Computed values

LaAlO3 (I4/mcm), +2% uniaxial strain along [001], other dimensions held by DFT-PBE → mean NN distance 2.058 angstrom, shortest bond length from O to its first coordination sphere 1.928 angstrom, longest O–neighbour distance in the first coordination sphere 1.960 angstrom
CdHgBe2S4 (P3m1), under uniaxial strain of +1.5% in the [0001] direction, other dimensions fixed by DFT-PBEsol → mean NN distance 2.246 angstrom, shortest bond length from Cd to its first coordination sphere 2.475 angstrom, longest Cd–neighbour distance in the first coordination sphere 2.501 angstrom
Ga5C3N (P63mc), on the lattice of Al5C3N by DFT-PBEsol → mean NN distance 1.925 angstrom, average distance from the Ga site to its first coordination shell 1.960 angstrom
Y2Al3BN6 (P3m1), in the Sc2Al3BN6 lattice by DFT-PBE → mean NN distance 1.842 angstrom, avg. NN distance at the Y site (4 neighbors) 2.114 angstrom
Pd2FeCo (Pmm2), in the Mn2FeCo lattice by DFT-PBE → mean NN distance 2.387 angstrom, avg. NN distance at the Pd site (12 neighbors) 2.459 angstrom
ZrMoN2 (P-6m2), +4.5% shear deformation between [1-100] and [11-20] by DFT-PBEsol → mean NN distance 2.161 angstrom, shortest bond length from Mo to its first coordination sphere 2.122 angstrom, longest Mo–neighbour distance in the first coordination sphere 2.164 angstrom
YbGePBr (R3m), in the YbGePCl lattice by rev-vdW-DF2 → mean NN distance 2.677 angstrom, avg. NN distance at the Br site (3 neighbors) 2.825 angstrom
ZrNbO4 (P21212), in the ZrTiO4 lattice by DFT-r2SCAN → mean NN distance 1.968 angstrom, avg. NN distance at the Nb site (6 neighbors) 2.024 angstrom
HfSnO4 (P21/c), +3% uniaxial strain along [001], other dimensions held by DFT-PBEsol → mean NN distance 2.085 angstrom, shortest bond length from Hf to its first coordination sphere 2.088 angstrom, longest Hf–neighbour distance in the first coordination sphere 2.101 angstrom
HfPtSe4 (P2/m), +3% biaxial (100) strain at constant perpendicular cell length by PBE+D3(BJ) → mean NN distance 2.590 angstrom, shortest bond length from Hf to its first coordination sphere 2.679 angstrom, longest Hf–neighbour distance in the first coordination sphere 2.699 angstrom
InSb3Se2Te4, 2D form, in the BiSb3Se2Te4 lattice by DFT-PBE → mean NN distance 2.915 angstrom, distance between the outermost atomic planes 6.965 angstrom, avg. NN distance at the In site (6 neighbors) 2.951 angstrom
Pb2ZrGeN4 (Cm), -3% biaxial (100) strain at constant perpendicular cell length by DFT-PBEsol → mean NN distance 1.982 angstrom, shortest bond length from N to its first coordination sphere 1.818 angstrom, longest N–neighbour distance in the first coordination sphere 2.281 angstrom
LuBiAl2O6 (P4/mmm), on the lattice of LaBiAl2O6 by DFT (LDA) → mean NN distance 2.007 angstrom, avg. NN distance at the Lu site (12 neighbors) 2.602 angstrom
RhCu3 (Cmmm), +1.5% biaxial (001) strain at constant perpendicular cell length by DFT-PBEsol → mean NN distance 2.590 angstrom, shortest bond length from Rh to its first coordination sphere 2.590 angstrom, longest Rh–neighbour distance in the first coordination sphere 2.643 angstrom
TlSe-type TlInS2, +1.5% shear deformation between [001] and [100] by DFT-r2SCAN → mean NN distance 2.710 angstrom, shortest bond length from S to its first coordination sphere 2.497 angstrom, longest S–neighbour distance in the first coordination sphere 2.500 angstrom
Ge9Si7 (P3m1), +1.5% biaxial (10-10) strain at constant perpendicular cell length by DFT-PBE → mean NN distance 2.433 angstrom, shortest bond length from Si to its first coordination sphere 2.382 angstrom, longest Si–neighbour distance in the first coordination sphere 2.477 angstrom
PdTa2Te5, 2D form by DFT-PBEsol → mean NN distance 2.712 angstrom, distance between the outermost atomic planes 5.161 angstrom, cell parameter a 3.546 angstrom, unit cell dimension b 16.86 angstrom, average distance from the Te site to its first coordination shell 2.763 angstrom
CsBaClI2 (Pmmm), in the CsPbClI2 lattice by DFT-PBEsol → mean NN distance 3.234 angstrom, avg. NN distance at the Ba site (2 neighbors) 2.772 angstrom
CrPd3Co2O6 (C2/m), +1.5% biaxial (001) strain at constant perpendicular cell length by DFT-PBEsol → mean NN distance 1.936 angstrom, shortest bond length from Cr to its first coordination sphere 1.952 angstrom, longest Cr–neighbour distance in the first coordination sphere 1.952 angstrom
SnGeO4 (I41md), +3% biaxial (001) strain at constant perpendicular cell length by DFT-PBEsol → mean NN distance 1.931 angstrom, shortest bond length from Sn to its first coordination sphere 2.064 angstrom, longest Sn–neighbour distance in the first coordination sphere 2.097 angstrom
ZnI2 (R-3m), in the NiI2 lattice by rev-vdW-DF2 → mean NN distance 2.798 angstrom, avg. NN distance at the Zn site (6 neighbors) 2.798 angstrom
Au2CuSn3 (Cmc21), +2% biaxial (001) strain at constant perpendicular cell length by DFT-PBE → mean NN distance 2.781 angstrom, shortest bond length from Au to its first coordination sphere 2.721 angstrom, longest Au–neighbour distance in the first coordination sphere 3.061 angstrom
Al3PAs2 (P3m1), +1% biaxial (0001) strain at constant perpendicular cell length by DFT-PBEsol → mean NN distance 2.427 angstrom, shortest bond length from P to its first coordination sphere 2.380 angstrom, longest P–neighbour distance in the first coordination sphere 2.426 angstrom
TaNb3AsP3 (Pmm2), under uniaxial strain of +1.5% in the [100] direction, other dimensions fixed by DFT-PBEsol → mean NN distance 2.538 angstrom, shortest bond length from Ta to its first coordination sphere 2.526 angstrom, longest Ta–neighbour distance in the first coordination sphere 2.554 angstrom
LaYGeI2, sheet, -0.75% biaxial strain in its plane by DFT-PBE → mean NN distance 3.081 angstrom, distance between the outermost atomic planes 7.364 angstrom, shortest bond length from Y to its first coordination sphere 2.945 angstrom, longest Y–neighbour distance in the first coordination sphere 3.181 angstrom
Cu2Sc2S3Se (C2), in the Cu2Ga2S3Se lattice by DFT-PBEsol → mean NN distance 2.269 angstrom, avg. NN distance at the Sc site (4 neighbors) 2.414 angstrom
FeRu (P4/mmm), under uniaxial strain of +1% in the [100] direction, other dimensions fixed by DFT-PBEsol (remark: doubtful) → mean NN distance 2.545 angstrom, shortest bond length from Fe to its first coordination sphere 2.545 angstrom, longest Fe–neighbour distance in the first coordination sphere 2.595 angstrom
PtSe2, 2D form, uniaxial ΔL/L0 = +0.5% along the in-plane direction orthogonal to a shortest lattice vector by DFT-r2SCAN → mean NN distance 2.512 angstrom, distance between the outermost atomic planes 2.630 angstrom, shortest bond length from Se to its first coordination sphere 2.512 angstrom, longest Se–neighbour distance in the first coordination sphere 2.516 angstrom, in-plane transverse strain -0.145 %
Rh2Pt (R32) by DFT-PBEsol → mean NN distance 2.707 angstrom, cell parameter a 4.694 angstrom, unit-cell parameter c 13.38 angstrom, avg. NN distance at the Rh site (12 neighbors) 2.717 angstrom
Ga2InBAs4 (Pm), +3.6% biaxial strain in the (001) plane, other dimensions held by DFT-r2SCAN → mean NN distance 2.351 angstrom, shortest bond length from B to its first coordination sphere 2.142 angstrom, longest B–neighbour distance in the first coordination sphere 2.368 angstrom
NiZnSb (F-43m), in the NiMnSb lattice by DFT-PBEsol → mean NN distance 2.518 angstrom, avg. NN distance at the Zn site (4 neighbors) 2.518 angstrom
GeGa2Te4 (I-4m2), in the GeSc2Te4 lattice by DFT-PBE → mean NN distance 2.857 angstrom, avg. NN distance at the Ga site (6 neighbors) 2.918 angstrom